Calculated properties

Calculations on NbN/HfO$_2$ (1.4 nm)/SiO$_2$ (1 nm) stack with 3 N in the O plane, 4 Hf in the contact plane and 1 B in the second plane with our DFT code (PBE) yield a transistor threshold voltage V$_{TH}$ of -0.432 V, a number of channel carriers per unit area of 15.6 10¹²/cm², a metal gate EWF of 3.78 eV and a W$_{sep}$ of 7.64 J/m².
With drift-diffusion with the PBEsol/HSE06 barrier, we obtain for the TiN electrode on a bilayer dielectric of 2.76-nm-thick HfO$_2$ and 0.4-nm-thick SiO$_2$ with 2 nitrogen atom(s) in the oxygen plane and 4 iridium atom(s) in the contact plane a transistor threshold voltage V$_{TH}$ of 0.507 V and a number of channel carriers per unit area of 2.99 10¹²/cm².
Calculations on the TiC/HfO$_2$/SiO$_2$ structure (t_HfO$_2$ = 2.1 nm, t_SiO$_2$ = 0.5 nm) whose cap plane contains 3 Zr, oxygen plane 3 empty site(s), contact plane 4 empty site(s) and second plane 2 N plus 1 O with our DFT code (r2SCAN) yield a transistor threshold voltage V$_{TH}$ of 0.105 V, a log10 gate leakage of -3.18 A/cm² and a metal gate EWF of 4.30 eV.
Calculations on VN/2.1 nm HfO$_2$/0.7 nm SiO$_2$ (cap plane: 1 Ga + 2 Zr, O-plane vacancies: 3, contact-plane vacancies: 4) with our DFT code (PBE) yield a transistor threshold voltage V$_{TH}$ of 0.464 V, a log10 gate leakage of -6.15 A/cm², a number of channel carriers per unit area of 3.18 10¹²/cm², a metal gate EWF of 4.67 eV and a W$_{sep}$ of 6.83 J/m².
Calculations on the HfN/HfO$_2$/SiO$_2$ interface model with HfO$_2$ and SiO$_2$ thicknesses of 1.8 and 0.5 nm, 1 Sr in its cap plane and 2 N in its oxygen plane with our DFT code (r2SCAN) yield a transistor threshold voltage V$_{TH}$ of -0.0130 V, a log10 gate leakage of -1.39 A/cm² and a metal gate EWF of 4.18 eV.
Calculations on MoC on 2.5 nm HfO2 and 0.7 nm SiO2, cap plane with 1 Sc with VASP (PBE) yield a transistor threshold voltage V$_{TH}$ of -0.305 V, a log10 gate leakage of -4.02 A/cm², a number of channel carriers per unit area of 14.6 10¹²/cm² and a metal gate EWF of 3.91 eV.
Calculations on the ZrN/HfO$_2$/SiO$_2$ heterostructure (t_HfO$_2$ = 1.8 nm, t_SiO$_2$ = 0.7 nm) whose cap, oxygen and contact planes respectively contain 3 Sc, 3 vacant site(s) and 4 vacant site(s) with our DFT code (PBE) yield a transistor threshold voltage V$_{TH}$ of 0.896 V, a log10 gate leakage of -9.57 A/cm², a metal gate EWF of 5.10 eV and a W$_{sep}$ of 5.43 J/m².